Calculated properties

At the HSE06 level, a defect pair of an Y dopant on a Hf site and an Y dopant on a Hf site in m-HfO2 (remark: the host may rearrange around Y_Hf–Y_Hf(+1); shallow levels aren't counted) shows a highest stable charge state of 1 e.